DFT results

When (Mg, Mo)-codoped w-AlN with Mg on 12.5% and Mo on 4.17% of cation sites (stress-free, one quasi-random Al40Mg6Mo2N48 cell, lowest unconstrained path found for polarization reversal in 48 formula units) is calculated with r²SCAN (remark: not checked against measurements), the polarization reversal barrier is 70.2 meV per formula unit.

When wurtzite AlN alloyed with La at 16.7% of the cation sites ((0001) film at -1% biaxial strain, one quasi-random Al40La8N48 cell, uniform polarization reversal through the layered hexagonal structure) is calculated with HSE06 on r2SCAN+rVV10 geometries (remark: not checked against measurements), the polarization reversal barrier is 463.4 meV per formula unit.